lone Ta ad-atom on Rh(111) / RPBE (remark: the same calculation in r2SCAN+rVV10 missed its lab check on barriers) / Ed (hopping, easiest direction) 0.385 eV
a single Ag adatom on Ti(0001) under 3% of biaxial tension / RPBE (remark: not checked against measurements) / Ed (hopping, easiest direction) 0.043 eV
lone Ga ad-atom on Ni(100) / r2SCAN+rVV10 (remark: this method missed its lab check on barriers) / Ed (hopping, easiest direction) 0.561 eV / surface exchange barrier 1.120 eV
adsorbed Mn monomer on fully F-capped Si(111) (one F per topmost Si) / HSE06//r2SCAN+rVV10 (remark: the same calculation in r2SCAN+rVV10 missed its lab check on barriers; the program warned about an electronic state; functionals disagree on its spin; an idealized termination) / Ed (hopping, easiest direction) 0.125 eV
a single Na adatom on Al(111) / RPBE (remark: the same calculation in r2SCAN+rVV10 missed its lab check on barriers) / Ed (hopping, easiest direction) 0.011 eV
a single Ni adatom on Ta(110) under 1.5% of biaxial compression / PBEsol (remark: not checked against measurements) / Ed (hopping, easiest direction) 0.481 eV
one Ta adatom on the Mo(110) surface biaxially compressed by 1.5% / r2SCAN+rVV10 (remark: not checked against measurements) / Ed (hopping, easiest direction) 0.523 eV
Zn/ZrN(100) (single adatom, bare surface) / rev-vdW-DF2 (remark: the same calculation in r2SCAN+rVV10 missed its lab check on barriers; the program warned about an electronic state) / Ed (hopping, easiest direction) 0.071 eV
a single Cr adatom on Pd(100) / RPBE (remark: the same calculation in r2SCAN+rVV10 missed its lab check on barriers; the slab's magnetism may be an artefact) / Ed (hopping, easiest direction) 0.713 eV / surface exchange barrier 0.340 eV
a single Ga adatom on Ir(111) / PBEsol (remark: the same calculation in r2SCAN+rVV10 missed its lab check on barriers) / Ed (hopping, easiest direction) 0.144 eV
Au adatom on θ-TaN(0001) with 1 ML NH at the next N sites / r2SCAN+rVV10 (remark: this method missed its lab check on barriers; the program warned about an electronic state; the slab's magnetism may be an artefact; an idealized termination) / Ed (hopping, easiest direction) 0.015 eV
a single Fe adatom on Mg(0001) / RPBE (remark: the same calculation in r2SCAN+rVV10 missed its lab check on barriers) / Ed (hopping, easiest direction) 0.028 eV